Calculated properties

At the PBEsol level, chalcopyrite MgSiN2 (space group I-42d) shows a mass per unit volume of 3.145 g/cc, an avg. NN distance rNN of 1.840 Å, a cell parameter a of 4.608 Å, a length of lattice vector c of 7.995 Å and a mean distance between the nitrogen site and the 4 closest atoms of 1.925 Å. When MgSiN2 (Pna21) is measured, the density is 3140 kg/m³, or 3.14 g/cm³ (ceramic, 300 K).
At the PBE level, Pt3Al3BC (space group Amm2) shows a mass per unit volume of 9.507 g/cc, an avg. NN distance rNN of 2.214 Å, a cell parameter a of 3.099 Å, a unit cell dimension b of 7.059 Å, a length of lattice vector c of 11.00 Å and an average first-shell bond length around the Al site of 2.802 Å.
According to PBE+D3(BJ), VWS3Te (space group P3m1) has a mass per unit volume of 6.916 g/cc, an avg. NN distance rNN of 2.435 Å, a cell parameter a of 3.242 Å, a length of lattice vector c of 12.09 Å and a mean distance between the vanadium site and the 6 closest atoms of 2.366 Å.
At the PBEsol level, Ti2Rh5Cu2Al5 (space group P4mm) shows a mass per unit volume of 7.706 g/cc, an avg. NN distance rNN of 2.572 Å, a cell parameter a of 2.944 Å, a length of lattice vector c of 21.69 Å and a mean distance between the copper site and the 8 closest atoms of 2.585 Å.